{"compound": "wurtz-stannite Ag2CdGeS4", "method": "strained cells' levels (r2SCAN, without spin-orbit coupling)", "hole deformation potential [eV]": 2.5}
{"compound": "Fe2Al4O9", "space_group": "P-3c1", "system": "temperature: 300", "method": "r2SCAN", "remark": "without scattering by spins", "max. principal κL (300 K, BTE, r2SCAN) [W m⁻¹ K⁻¹]": 14.90, "isotropic average of the lattice thermal conductivity tensor at 300 K without isotopic disorder (phonon Boltzmann equation, r2SCAN meta-GGA) [W m⁻¹ K⁻¹]": 13.80, "lattice thermal conductivity along the a axis at 300 K from the Boltzmann transport equation with r2SCAN [W m⁻¹ K⁻¹]": 13.15, "lattice thermal conductivity along the b axis at 300 K (BTE, r2SCAN) [W m⁻¹ K⁻¹]": 13.15, "c-axis lattice thermal conductivity at 300 K from the Boltzmann transport equation with r2SCAN [W m⁻¹ K⁻¹]": 14.90}
{"compound": "BaW4O12", "space_group": "Im-3m", "system": "temperature: 300", "method": "Boltzmann equation in the hybrid HSE06", "average fractional linewidth Γ/ω at T = 300 K from the HSE06 phonon BTE [%]": 1.41, "coherence fraction κC/κL at 300 K (HSE06, BTE) [%]": 4.74}
{"compound": "Co2GeAs", "space_group": "P21/c", "system": "(1 0 -1) slab, no spin", "method": "PBEsol", "vacuum work function [eV]": 5.0}
{"compound": "Ge5Te6", "space_group": "C2/m", "system": "(3 3 -1) slab", "method": "r2SCAN+D4", "surface energy per unit area [J/m²]": 0.3}
{"compound": "Li7TaO6", "space_group": "R3", "method": "r2SCAN", "volume [Å^3/atom]": 9}
{"compound": "PZT 50/50", "space_group": "P4mm", "method": "r2SCAN with the gap of HSE06, with independent particles", "film extinction coefficient at 633 nm": 0.00, "film n at 633 nm": 2.44}
{"compound": "ZnInAlO4", "space_group": "Cmcm", "system": "(1 1 0) slab", "method": "r2SCAN", "surface energy per unit area [J/m²]": 1.2}